Q: What does r2SCAN (CP2K, on a learned potential's structure, mesh ang: 28, transmission mesh ang: 130) give for a (11-23) grain boundary in Ru with interstitial C at site 2?
A: The specific resistance is 0.543 fΩ m².

Q: What does r2SCAN (our DFT code, mesh ang: 32, transmission mesh ang: 130) give for a Σ19(331) boundary in cobalt with fluorine replacing the host atom at the spacious site?
A: The specific resistance is 1.543 fΩ m².

Task: estimate the LDA (CP2K, unrelaxed, basis: double-ζ polarised, grid ry: 600, mesh ang: 24, reach ang: 12, transmission mesh ang: 130) result for a clean Σ9(221) boundary in molybdenum.
Answer: specific resistance 0.89 fΩ m²

Task: estimate the r2SCAN (our DFT code, on a learned potential's structure, cutoff ev: 600, lead ang: 26, mesh ang: 40, transmission mesh ang: 130) result for a Σ7(123) grain boundary in Mo with O in hole 1 and O in hole 3.
Answer: specific resistance 1.559 fΩ m²

Task: estimate the r2SCAN (CP2K, on a learned potential's structure, mesh ang: 28, transmission mesh ang: 130) result for a Σ7(123) grain boundary in Cu with O for its roomy atom and its tight atom taken out.
Answer: specific resistance 0.739 fΩ m²

Task: estimate the LDA (CP2K, unrelaxed, basis: double-ζ polarised, mesh ang: 28, reach ang: 12, transmission mesh ang: 130) result for variant 2 of the Ru (11-24) GB.
Answer: specific resistance 0.731 fΩ m²

Q: What does r2SCAN (our DFT code, on a learned potential's structure) give for a (10-12) grain boundary in Ru with O in hole 1 and O in hole 3 and O for its roomy atom?
A: The specific resistance is 1.504 fΩ m².

Q: What does r2SCAN (our DFT code, on a learned potential's structure) give for the Mo Σ5(310) GB with O_i (site 1) + C_i (site 3) + O_Mo (tight site)?
A: The specific resistance is 2.923 fΩ m².

Task: estimate the LDA (SIESTA, on a learned potential's structure, single-ζ) result for a Σ3(112) grain boundary in Ir with S at interstitial site 1.
Answer: specific resistance 0.591 fΩ m²

Q: What does r2SCAN (our DFT code, mesh ang: 32, transmission mesh ang: 130) give for a Σ9(221) grain boundary in Co with S in hole 1 and F for its tight atom, in a 2-fold cell?
A: The specific resistance is 1.088 fΩ m².

Task: estimate the LDA (CP2K, on a learned potential's structure, mesh ang: 28, transmission mesh ang: 130) result for a Σ5(310) molybdenum grain boundary with C segregated to interstitial positions 1 and 3 as well as the small-volume substitutional site.
Answer: specific resistance 1.642 fΩ m²

Task: estimate the r2SCAN (our DFT code, on a learned potential's structure, cutoff ev: 500, mesh ang: 28, transmission mesh ang: 130) result for a Σ5(210) grain boundary in Cu with substitutional S at the loose site.
Answer: specific resistance 0.857 fΩ m²